{"formula": "AlSb", "sg": "F-43m, no. 216", "case": "struck Al lattice atom, T = 0 K, 144 atoms, CN = 4 (Sb), initial velocity along [-1 -0.72 0.65], 11° off the PKA→bonded neighbor vector, impact parameter b = 0.5 Å to Sb 2.6 Å ahead", "xc": "r²SCAN molecular dynamics", "farthest excursion of the struck atom (after a recoil of 6.91 eV) [Å]": 1.50, "farthest excursion of the struck atom (after a recoil of 8.29 eV) [Å]": 1.66, "farthest excursion of the struck atom (after a recoil of 9.95 eV) [Å]": 1.77, "farthest excursion of the struck atom (after a recoil of 11.9 eV) [Å]": 2.18, "farthest excursion of the struck atom (after a recoil of 14.3 eV) [Å]": 2.93, "farthest excursion of the struck atom (after a recoil of 17.2 eV) [Å]": 3.76}
{"formula": "AlF3", "case": "struck Al lattice atom, α-AlF3, PKA with 6 F neighbours, 176-atom cell, T = 0 K, launched ~3° off [10-10], 40° off the nearest bond, impact parameter 1.1 Å with the F atom 1.4 Å ahead", "xc": "r²SCAN molecular dynamics", "farthest excursion of the struck atom (after a recoil of 88.7 eV) [Å]": 6.89}